monoclinic Pd<sub>2</sub>Ni<sub>2</sub>Ti<sub>2</sub>HfAs<sub>4</sub> (No. 6) / r2SCAN / mean Bader atomic volume of hafnium 13.3 Å3 / mean Bader atomic volume of titanium 10.5 Å3 / mean Bader atomic volume of nickel 12.8 Å3 / mean Bader atomic volume of palladium 17.4 Å3 / mean Bader atomic volume of arsenic 20.1 Å3
orthorhombic CuRhCoHf (No. 47) / r2SCAN / mean Bader atomic volume of hafnium 12.2 Å3 / mean Bader atomic volume of cobalt 13.1 Å3 / mean Bader atomic volume of rhodium 17.4 Å3 / mean Bader atomic volume of copper 12.8 Å3
Ca2TiSnSi2O10 (P-1) / r2SCAN / mean Bader atomic volume of calcium 12.0 Å3 / mean Bader atomic volume of titanium 6.8 Å3 / mean Bader atomic volume of tin 9.4 Å3 / mean Bader atomic volume of silicon 2.8 Å3 / mean Bader atomic volume of oxygen 14.4 Å3
triclinic C<sub>9</sub>H<sub>9</sub>Cl<sub>2</sub>NO (No. 2) / r²SCAN+rVV10 / mean Bader atomic volume of carbon 9.6 Å3 / mean Bader atomic volume of hydrogen 6.3 Å3 / mean Bader atomic volume of oxygen 17.5 Å3 / mean Bader atomic volume of nitrogen 11.2 Å3 / mean Bader atomic volume of chlorine 30.1 Å3
monoclinic PuSr<sub>2</sub>LiO<sub>6</sub> (No. 14) / r²SCAN+U / mean Bader atomic volume of lithium 3.2 Å3 / mean Bader atomic volume of strontium 16.5 Å3 / mean Bader atomic volume of plutonium 12.6 Å3 / mean Bader atomic volume of oxygen 14.4 Å3
tetragonal Pt<sub>12</sub>Mn<sub>3</sub>Mo (No. 123) / r2SCAN / mean Bader atomic volume of molybdenum 12.0 Å3 / mean Bader atomic volume of manganese 9.7 Å3 / mean Bader atomic volume of platinum 16.6 Å3
monoclinic FeSi<sub>3</sub> (No. 11) / r2SCAN / mean Bader atomic volume of iron 12.0 Å3 / mean Bader atomic volume of silicon 14.2 Å3
tetragonal AlPt<sub>7</sub>Sr<sub>2</sub>P<sub>3</sub> (No. 119) / r2SCAN / mean Bader atomic volume of strontium 15.8 Å3 / mean Bader atomic volume of platinum 20.3 Å3 / mean Bader atomic volume of aluminum 5.9 Å3 / mean Bader atomic volume of phosphorus 15.3 Å3